DFT results

| compound | space group | case | functional | remark | result |
|---|---|---|---|---|---|
| substrate-free GeO2 film (tetragonal rutile, P42/mnm) with (110) orientation and 4 layers of cations | - | at +2% biaxial strain, bare | one-shot HSE06 on r²SCAN+rVV10 orbitals and geometries | not checked against measurements; the k-mesh can miss a band edge | EA (bulk band edge, mean of both faces) 6.11 eV |
| wurtzite-structure Al0.67Sc0.33N with 12.5% cation-site occupancy by germanium and 4.17% charge-compensating metal-site vacancies | - | stress-free, one quasi-random Al24Sc16Ge6N48 cell, single domain | r2SCAN | not checked against measurements | e33 piezoelectric coefficient 2.20 C m⁻²; e31 piezoelectric coefficient -0.42 C m⁻²; e15 piezoelectric coefficient -0.24 C m⁻²; piezoelectric modulus e31,f of a laterally clamped film -1.55 C m⁻² |
| free-standing (011) slab of polar orthorhombic (Pca21) Hf0.5Zr0.5O2 with 5 cation layers | - | polar axis c, Hf and Zr in alternate planes, bare | r²SCAN+rVV10 | this method missed its lab check; it may have no barrier to the lower form; only metastable | percent change in the distance between cation planes 1 and 2 with respect to the bulk (counting from the positively polarized surface) -22.2 %; percent change in the distance between cation planes 2 and 3 with respect to the bulk (counting from the positively polarized surface) 10.0 %; percent change in the distance between cation planes 3 and 4 with respect to the bulk (counting from the positively polarized surface) 4.7 %; percent change in the distance between cation planes 4 and 5 with respect to the bulk (counting from the positively polarized surface) -13.0 % |
| gas-phase electron-impact dissociative ionization Ni(PF3) + e⁻ → Ni⁺ + PF3 + 2e⁻ | - | - | PBE0-D3(BJ)//ωB97X-D3(BJ) | not checked against measurements | 0 K thermochemical limit for the reaction 8.92 eV |
| β-Si3N4(0001) with 6.0 NH2 and 6.0 NH per nm² | - | band of the symmetric C-H stretch of CH3 bonded to C (3 modes per cell) at the reacting site after the step N-H* + Hf(NEtMe)4 → N-Hf(NEtMe)3* + HNEtMe, 1.5 nm² cell | r²SCAN+rVV10 | not checked against measurements; the product may have lower forms | out-of-plane IR intensity per cell 25 km/mol |
| bare W(110) vs. methylated a-SiO2 as a SiOCH model (2.8 nm⁻² Si-CH3, 1.4 nm⁻² OH) | - | initial uptake of tetrakis(dimethylamido)hafnium after the inhibitor aniline (100 Pa; a full layer wherever it stays), precursor at 10 Pa | transition-state theory on r²SCAN+rVV10 (no better than guessing on published processes) | this method missed its lab check on sticking probabilities; first steps on ideal surfaces, not a film's selectivity; one patch of a glass that a learned potential made; the slab may have a lower form; this approach missed its lab check on selectivity; uptake on SiOCH is rough; uptake on W(110) is rough | lg of the substrate-to-substrate uptake rate ratio, W(110) divided by SiOCH, T = 150 °C -3.9; lg of the substrate-to-substrate uptake rate ratio, W(110) divided by SiOCH, T = 250 °C -5.2; lg of the substrate-to-substrate uptake rate ratio, W(110) divided by SiOCH, T = 350 °C -6.0 |
| amorphous InGaZnO_x (In/Ga/Zn molar ratio 2/1/1) | - | O atom (neighbours Ga at 1.83 Å (which has 4 O), Ga at 1.92 Å (4 O), Zn at 2.02 Å (4 O), Zn at 2.03 Å (4 O); 2.63 Å from the defect) at an O vacancy holding two H (charge 0; as two H on metals; the missing O was bonded to 2 Ga and 1 Zn; nearest metals Ga at 1.9 Å, Zn at 1.9 Å, Ga at 2.2 Å, Ga at 2.8 Å and In at 3.6 Å) | HSE06 ΔSCF on r²SCAN geometries | not checked against measurements; a learned potential made the glass; includes a lasting rearrangement of the glass | O 1s core-level binding energy shift relative to the O average in the defect-free film 0.16 eV |
| amorphous In-Zn oxide (In:Zn = 1:3) | - | In atom (neighbours O at 2.17, 2.23, 2.23, 2.25, 2.28 and 2.31 Å; nearest metal Zn at 2.89 Å; 4.71 Å from the defect) at an O vacancy (charge +1; the missing O was bonded to 1 In and 3 Zn; nearest metals In at 1.9 Å, Zn at 2.2 Å, Zn at 2.5 Å, Zn at 2.5 Å and In at 3.3 Å) | HSE06 on r²SCAN geometries | a learned potential made the glass; it may ionize in a larger cell; this form is never the stable one in HSE06 | s contribution to the local spin moment in the PAW sphere 0.009 electrons; p-electron spin moment of the atom within its PAW sphere 0.001 electrons; d-projected spin population within the atomic PAW sphere 0.000 electrons |
| bare NiAl(110) | - | Cl atom (bonded to Al and Ni of the surface) of reacted WCl6 (split into Cl4W (on Al and Ni) and 2 × Cl (on Al and Ni)), coverage 1.08 per nm² | PBEsol ΔSCF on r²SCAN+rVV10 geometries | not checked against measurements; other products may be lower | ΔBE(Cl 2p3/2) vs. Cl bonded to W in WCl6(g) (adsorbate-free surface work function Φ added) -2.18 eV |
| a free-standing (001) film of 4 cation layers cut from polar orthorhombic (Pca21) ZrO2 | - | polar axis c, with 2 × (O replaced by 2 F) on each face per 27 Å² cell, faces named by its polarization as cut | r²SCAN on r²SCAN+rVV10 geometries | not checked against measurements; the film left that phase as it relaxed, and what it became depends on the search; rough, as the bare film leaves this phase | reaction energy relative to the bare film per O replaced by 2 F, consuming HF and releasing H2O (negative if favorable) -2.528 eV |
| zinc-blende GaP | F-43m | vacancy of Ga, in its lowest form at each charge | HSE06 | it may have changed its form; not checked against measurements | strain-induced change in formation energy of the defect in charge state -2 with the Fermi level at the valence band maximum, most favourable orientation, (001) biaxial strain of -2% -398 meV |
| electron-induced dipolar dissociation of gaseous SiH3Cl into Cl⁻ and SiH3⁺ | - | - | r²SCAN-D4//ωB97X-D3(BJ) | not checked against measurements | 0 K thermochemical limit for the reaction 9.29 eV |
| lone iridium adatom on suspended monolayer 1H-WS2 with one W and three of its coordinating S atoms missing, cut from the upper surface | - | - | HSE06+rVV10 on r²SCAN+rVV10 geometries | the same calculation in r2SCAN+rVV10 missed its lab check | maximum binding energy over all sites, relative to the free atom (positive = bound) 8.16 eV; relative energy of the deepest site (zero: adatom on pristine sheet) -5.47 eV |
| amorphous Ga-Zn oxide (Ga:Zn = 1:1) | - | 36 Ga atoms, defect-free, quenched sample 1 | LAK on r²SCAN geometries | such values missed their lab check; a learned potential made the glass | average absolute nuclear quadrupole coupling constant C_Q of ⁷¹Ga across all sites 15.8 MHz; mean absolute ⁷¹Ga C_Q of the 30 GaO4 sites 15.9 MHz; mean absolute ⁷¹Ga C_Q of the 6 GaO5 sites 15.3 MHz |
| monoclinic HfO2 | P21/c | interstitial H next to interstitial H, net spin 1 μB at charge -1 and 0 μB at charge -2, in a metastable form at charge -2 | HSE06 | one charge is never the lowest (negative U); the pair isn't bound at some charges; the host also self-traps holes; such energies were too low in their lab check | vertical emission energy for radiative hole capture at charge state -2 1.30 eV |
| Ru(CH2C(CH)CH2)(C6H6)* → Ru(C6H6)* + CH2C(CH)CH2* on Ru(0001) | - | - | optB88-vdW//rev-vdW-DF2 | this method puts whole depositions too far uphill | ΔEr (each adsorbed species calculated separately) 0.05 eV |